Simulation summary

r2SCAN run on Sc₅ZrZn₄ [#123] finished: E_form = -0.32 eV per atom